gaseous GaH2Br (name: bromodihydridogallium) was studied in binary-encounter-Bethe (BEB) theory on G0W0 levels//ωB97X-D3(BJ) (remark: not checked against measurements), where its electron-impact ionization rate coefficient (Maxwellian electrons, kT = 2 eV) equals 2.5e-16 m³/s, its electron-impact ionization rate coefficient (Maxwellian electrons, kT = 3 eV) equals 2.1e-15 m³/s, its electron-impact ionization rate coefficient (Maxwellian electrons, kT = 5 eV) equals 1.4e-14 m³/s and its electron-impact ionization rate coefficient (Maxwellian electrons, kT = 10 eV) equals 6.5e-14 m³/s.
gaseous HfCl(OH)3 (name: chlorotrihydroxohafnium) was studied in binary-encounter-Bethe (BEB) theory on G0W0 levels//ωB97X-D3(BJ) (remark: not checked against measurements), where its electron-impact ionization rate coefficient (Maxwellian electrons, kT = 2 eV) equals 2.4e-16 m³/s, its electron-impact ionization rate coefficient (Maxwellian electrons, kT = 3 eV) equals 2.3e-15 m³/s, its electron-impact ionization rate coefficient (Maxwellian electrons, kT = 5 eV) equals 1.7e-14 m³/s and its electron-impact ionization rate coefficient (Maxwellian electrons, kT = 10 eV) equals 9.1e-14 m³/s.
gaseous ZrMe(OMe) (name: methoxo(methyl)zirconium) was studied in binary-encounter-Bethe (BEB) theory on G0W0 levels//ωB97X-D3(BJ) (remark: not checked against measurements; a ground state's spin is unsure), where its electron-impact ionization rate coefficient (Maxwellian electrons, kT = 2 eV) equals 2e-15 m³/s, its electron-impact ionization rate coefficient (Maxwellian electrons, kT = 3 eV) equals 8.8e-15 m³/s, its electron-impact ionization rate coefficient (Maxwellian electrons, kT = 5 eV) equals 3.6e-14 m³/s and its electron-impact ionization rate coefficient (Maxwellian electrons, kT = 10 eV) equals 1.3e-13 m³/s.
Within binary-encounter-Bethe (BEB) theory on G0W0 levels//ωB97X-D3(BJ), gaseous GeF(OH)2 (name: fluorodihydroxogermanium) (remark: not checked against measurements) is found to have an electron-impact ionization rate coefficient (Maxwellian electrons, kT = 2 eV) of 1e-16 m³/s, an electron-impact ionization rate coefficient (Maxwellian electrons, kT = 3 eV) of 9.7e-16 m³/s, an electron-impact ionization rate coefficient (Maxwellian electrons, kT = 5 eV) of 7.5e-15 m³/s and an electron-impact ionization rate coefficient (Maxwellian electrons, kT = 10 eV) of 4.5e-14 m³/s.
gaseous W(NtBu)2 (name: bis(tert-butylimido)tungsten) was studied in binary-encounter-Bethe (BEB) theory on G0W0 levels//ωB97X-D3(BJ) (remark: not checked against measurements; spin-contaminated), where its electron-impact ionization rate coefficient (Maxwellian electrons, kT = 2 eV) equals 1.9e-15 m³/s, its electron-impact ionization rate coefficient (Maxwellian electrons, kT = 3 eV) equals 1.1e-14 m³/s, its electron-impact ionization rate coefficient (Maxwellian electrons, kT = 5 eV) equals 5.7e-14 m³/s and its electron-impact ionization rate coefficient (Maxwellian electrons, kT = 10 eV) equals 2.6e-13 m³/s.
Within binary-encounter-Bethe (BEB) theory on G0W0 levels//ωB97X-D3(BJ), gaseous TiCp(NH2) (name: amido(cyclopentadienyl)titanium) (remark: not checked against measurements) is found to have an electron-impact ionization rate coefficient (Maxwellian electrons, kT = 2 eV) of 1.5e-15 m³/s, an electron-impact ionization rate coefficient (Maxwellian electrons, kT = 3 eV) of 7.7e-15 m³/s, an electron-impact ionization rate coefficient (Maxwellian electrons, kT = 5 eV) of 3.7e-14 m³/s and an electron-impact ionization rate coefficient (Maxwellian electrons, kT = 10 eV) of 1.6e-13 m³/s.
gaseous PCl (name: phosphorus monochloride) was studied in binary-encounter-Bethe (BEB) theory on G0W0 levels//ωB97X-D3(BJ) (remark: not checked against measurements), where its electron-impact ionization rate coefficient (Maxwellian electrons, kT = 2 eV) equals 2.7e-16 m³/s, its electron-impact ionization rate coefficient (Maxwellian electrons, kT = 3 eV) equals 2e-15 m³/s, its electron-impact ionization rate coefficient (Maxwellian electrons, kT = 5 eV) equals 1.2e-14 m³/s and its electron-impact ionization rate coefficient (Maxwellian electrons, kT = 10 eV) equals 5.7e-14 m³/s.
Within binary-encounter-Bethe (BEB) theory on G0W0 levels//ωB97X-D3(BJ), gaseous Si(OMe)3(dmp) (name: (3-dimethylaminopropyl)trimethoxysilane) (remark: not checked against measurements) is found to have an electron-impact ionization rate coefficient (Maxwellian electrons, kT = 2 eV) of 7.8e-16 m³/s, an electron-impact ionization rate coefficient (Maxwellian electrons, kT = 3 eV) of 6.3e-15 m³/s, an electron-impact ionization rate coefficient (Maxwellian electrons, kT = 5 eV) of 4.3e-14 m³/s and an electron-impact ionization rate coefficient (Maxwellian electrons, kT = 10 eV) of 2.3e-13 m³/s.
Within binary-encounter-Bethe (BEB) theory on G0W0 levels//ωB97X-D3(BJ), gaseous B(SiMe3)Cl2 (name: dichloro(trimethylsilyl)borane) (remark: not checked against measurements) is found to have an electron-impact ionization rate coefficient (Maxwellian electrons, kT = 2 eV) of 4.2e-16 m³/s, an electron-impact ionization rate coefficient (Maxwellian electrons, kT = 3 eV) of 3.9e-15 m³/s, an electron-impact ionization rate coefficient (Maxwellian electrons, kT = 5 eV) of 2.8e-14 m³/s and an electron-impact ionization rate coefficient (Maxwellian electrons, kT = 10 eV) of 1.5e-13 m³/s.
gaseous PbF (name: lead monofluoride) was studied in binary-encounter-Bethe (BEB) theory on G0W0 levels//ωB97X-D3(BJ) (remark: not checked against measurements; too low, as an outer core shell is left out), where its electron-impact ionization rate coefficient (Maxwellian electrons, kT = 2 eV) equals 7.8e-16 m³/s, its electron-impact ionization rate coefficient (Maxwellian electrons, kT = 3 eV) equals 3.5e-15 m³/s, its electron-impact ionization rate coefficient (Maxwellian electrons, kT = 5 eV) equals 1.4e-14 m³/s and its electron-impact ionization rate coefficient (Maxwellian electrons, kT = 10 eV) equals 5.3e-14 m³/s.
gaseous W(CO)4(thf) (name: tetracarbonyl(tetrahydrofuran)tungsten) was studied in binary-encounter-Bethe (BEB) theory on G0W0 levels//ωB97X-D3(BJ) (remark: not checked against measurements), where its electron-impact ionization rate coefficient (Maxwellian electrons, kT = 2 eV) equals 2e-15 m³/s, its electron-impact ionization rate coefficient (Maxwellian electrons, kT = 3 eV) equals 1e-14 m³/s, its electron-impact ionization rate coefficient (Maxwellian electrons, kT = 5 eV) equals 4.9e-14 m³/s and its electron-impact ionization rate coefficient (Maxwellian electrons, kT = 10 eV) equals 2.2e-13 m³/s.
Within binary-encounter-Bethe (BEB) theory on G0W0 levels//ωB97X-D3(BJ), gaseous H2CS (name: thioformaldehyde) (remark: not checked against measurements) is found to have an electron-impact ionization rate coefficient (Maxwellian electrons, kT = 2 eV) of 2.7e-16 m³/s, an electron-impact ionization rate coefficient (Maxwellian electrons, kT = 3 eV) of 1.9e-15 m³/s, an electron-impact ionization rate coefficient (Maxwellian electrons, kT = 5 eV) of 1.1e-14 m³/s and an electron-impact ionization rate coefficient (Maxwellian electrons, kT = 10 eV) of 5.2e-14 m³/s.
Within binary-encounter-Bethe (BEB) theory on Hartree-Fock orbitals with an ωB97M-V threshold, gaseous Pt(MeCp)Me2(NH2) (name: amidodimethyl(methylcyclopentadienyl)platinum) (remark: not checked against measurements) is found to have an electron-impact ionization rate coefficient (Maxwellian electrons, kT = 2 eV) of 1.1e-15 m³/s, an electron-impact ionization rate coefficient (Maxwellian electrons, kT = 3 eV) of 7.1e-15 m³/s, an electron-impact ionization rate coefficient (Maxwellian electrons, kT = 5 eV) of 4e-14 m³/s and an electron-impact ionization rate coefficient (Maxwellian electrons, kT = 10 eV) of 1.9e-13 m³/s.
gaseous Y(iPr-fmd) (name: (N,N'-diisopropylformamidinato)yttrium) was studied in binary-encounter-Bethe (BEB) theory on G0W0 levels//ωB97X-D3(BJ) (remark: not checked against measurements), where its electron-impact ionization rate coefficient (Maxwellian electrons, kT = 2 eV) equals 7.4e-15 m³/s, its electron-impact ionization rate coefficient (Maxwellian electrons, kT = 3 eV) equals 2.5e-14 m³/s, its electron-impact ionization rate coefficient (Maxwellian electrons, kT = 5 eV) equals 8.4e-14 m³/s and its electron-impact ionization rate coefficient (Maxwellian electrons, kT = 10 eV) equals 2.9e-13 m³/s.
Within binary-encounter-Bethe (BEB) theory on G0W0 levels//ωB97X-D3(BJ), gaseous SbCl2(OMe) (name: dichloro(methoxo)antimony) (remark: not checked against measurements) is found to have an electron-impact ionization rate coefficient (Maxwellian electrons, kT = 2 eV) of 3.1e-16 m³/s, an electron-impact ionization rate coefficient (Maxwellian electrons, kT = 3 eV) of 3e-15 m³/s, an electron-impact ionization rate coefficient (Maxwellian electrons, kT = 5 eV) of 2.1e-14 m³/s and an electron-impact ionization rate coefficient (Maxwellian electrons, kT = 10 eV) of 1.1e-13 m³/s.
gaseous NiCl(OH) (name: chloro(hydroxo)nickel) was studied in binary-encounter-Bethe (BEB) theory on G0W0 levels//ωB97X-D3(BJ) (remark: not checked against measurements), where its electron-impact ionization rate coefficient (Maxwellian electrons, kT = 2 eV) equals 1.3e-16 m³/s, its electron-impact ionization rate coefficient (Maxwellian electrons, kT = 3 eV) equals 1.3e-15 m³/s, its electron-impact ionization rate coefficient (Maxwellian electrons, kT = 5 eV) equals 9.2e-15 m³/s and its electron-impact ionization rate coefficient (Maxwellian electrons, kT = 10 eV) equals 5.1e-14 m³/s.
Within binary-encounter-Bethe (BEB) theory on G0W0 levels//ωB97X-D3(BJ), gaseous AlMe2(CF3) (name: dimethyl(trifluoromethyl)aluminium) (remark: not checked against measurements) is found to have an electron-impact ionization rate coefficient (Maxwellian electrons, kT = 2 eV) of 1.6e-16 m³/s, an electron-impact ionization rate coefficient (Maxwellian electrons, kT = 3 eV) of 1.6e-15 m³/s, an electron-impact ionization rate coefficient (Maxwellian electrons, kT = 5 eV) of 1.3e-14 m³/s and an electron-impact ionization rate coefficient (Maxwellian electrons, kT = 10 eV) of 8.1e-14 m³/s.
Within binary-encounter-Bethe (BEB) theory on G0W0 levels//ωB97X-D3(BJ), gaseous SiF2(NEt2) (name: (diethylamido)difluorosilicon) (remark: not checked against measurements) is found to have an electron-impact ionization rate coefficient (Maxwellian electrons, kT = 2 eV) of 3.7e-16 m³/s, an electron-impact ionization rate coefficient (Maxwellian electrons, kT = 3 eV) of 2.9e-15 m³/s, an electron-impact ionization rate coefficient (Maxwellian electrons, kT = 5 eV) of 2e-14 m³/s and an electron-impact ionization rate coefficient (Maxwellian electrons, kT = 10 eV) of 1.1e-13 m³/s.
Within binary-encounter-Bethe (BEB) theory on G0W0 levels//ωB97X-D3(BJ), gaseous AuCl3 (name: gold trichloride) (remark: not checked against measurements) is found to have an electron-impact ionization rate coefficient (Maxwellian electrons, kT = 2 eV) of 2.8e-16 m³/s, an electron-impact ionization rate coefficient (Maxwellian electrons, kT = 3 eV) of 2.8e-15 m³/s, an electron-impact ionization rate coefficient (Maxwellian electrons, kT = 5 eV) of 2e-14 m³/s and an electron-impact ionization rate coefficient (Maxwellian electrons, kT = 10 eV) of 1.1e-13 m³/s.
gaseous CHF2Cl (name: chlorodifluoromethane) was studied in binary-encounter-Bethe (BEB) theory on G0W0 levels//ωB97X-D3(BJ) (remark: not checked against measurements), where its electron-impact ionization rate coefficient (Maxwellian electrons, kT = 2 eV) equals 5.4e-17 m³/s, its electron-impact ionization rate coefficient (Maxwellian electrons, kT = 3 eV) equals 6.5e-16 m³/s, its electron-impact ionization rate coefficient (Maxwellian electrons, kT = 5 eV) equals 5.8e-15 m³/s and its electron-impact ionization rate coefficient (Maxwellian electrons, kT = 10 eV) equals 3.8e-14 m³/s.
gaseous WFCl4 (name: tetrachlorofluorotungsten) was studied in binary-encounter-Bethe (BEB) theory on G0W0 levels//ωB97X-D3(BJ) (remark: not checked against measurements), where its electron-impact ionization rate coefficient (Maxwellian electrons, kT = 2 eV) equals 3.6e-16 m³/s, its electron-impact ionization rate coefficient (Maxwellian electrons, kT = 3 eV) equals 3.3e-15 m³/s, its electron-impact ionization rate coefficient (Maxwellian electrons, kT = 5 eV) equals 2.4e-14 m³/s and its electron-impact ionization rate coefficient (Maxwellian electrons, kT = 10 eV) equals 1.3e-13 m³/s.
Within binary-encounter-Bethe (BEB) theory on G0W0 levels//ωB97X-D3(BJ), gaseous MoF4(NH2) (name: amidotetrafluoromolybdenum) (remark: not checked against measurements) is found to have an electron-impact ionization rate coefficient (Maxwellian electrons, kT = 2 eV) of 8.5e-17 m³/s, an electron-impact ionization rate coefficient (Maxwellian electrons, kT = 3 eV) of 9.5e-16 m³/s, an electron-impact ionization rate coefficient (Maxwellian electrons, kT = 5 eV) of 8.4e-15 m³/s and an electron-impact ionization rate coefficient (Maxwellian electrons, kT = 10 eV) of 5.7e-14 m³/s.
gaseous Cu(OH)2 (name: dihydroxocopper) was studied in binary-encounter-Bethe (BEB) theory on Hartree-Fock orbitals with an ωB97M-V threshold (remark: not checked against measurements; its ionization threshold is unsure), where its electron-impact ionization rate coefficient (Maxwellian electrons, kT = 2 eV) equals 6.3e-17 m³/s, its electron-impact ionization rate coefficient (Maxwellian electrons, kT = 3 eV) equals 6.7e-16 m³/s and its electron-impact ionization rate coefficient (Maxwellian electrons, kT = 5 eV) equals 5.4e-15 m³/s.
gaseous Zn(CH2tBu)Cl (name: chloro(neopentyl)zinc) was studied in binary-encounter-Bethe (BEB) theory on G0W0 levels//ωB97X-D3(BJ) (remark: not checked against measurements), where its electron-impact ionization rate coefficient (Maxwellian electrons, kT = 2 eV) equals 3.8e-16 m³/s, its electron-impact ionization rate coefficient (Maxwellian electrons, kT = 3 eV) equals 3.5e-15 m³/s, its electron-impact ionization rate coefficient (Maxwellian electrons, kT = 5 eV) equals 2.5e-14 m³/s and its electron-impact ionization rate coefficient (Maxwellian electrons, kT = 10 eV) equals 1.4e-13 m³/s.